Simulation summary

[LAK on r2SCAN geometries] InGaZnO4 in a low-density amorphous state at 4.75 g/cm³, Zn atom (bonded to 3 O; to 4 O without the defect; 3.00 Å from the defect) at an O vacancy (charge +2; the missing O was bonded to 2 Ga and 1 Zn; nearest metals Ga at 2.5 Å, Ga at 2.9 Å, Zn at 3.0 Å, Ga at 3.6 Å and In at 3.8 Å) (remark: such values missed their lab check; a learned potential made the glass): quadrupole coupling C_Q of ⁶⁷Zn = 49.7 MHz